Nb5 Zn1 (space group P4/mmm) by DFT-r2SCAN => electrons per atom (filled shells, Nb 4d) 4.3, band centre from the Fermi level (filled shells, Nb 4d) -1.71 eV, electrons per atom (filled shells, Zn 3d) 9.9, band centre from the Fermi level (filled shells, Zn 3d) -7.14 eV
F1 Li1 N8 Si4 Sr4 (space group P4nc) by DFT-HSE06 => computed least direct gap 3.53 eV, computed band gap with spin-orbit coupling 3.53 eV
Ba6 Ir5 O16 (space group Cmce) by DFT-r2SCAN => states at the Fermi level 0.27 per eV per atom
Ag1 Br6 Na2 Pd1 (space group P1) by DFT-HSE06 => computed gap of one spin 1.27 eV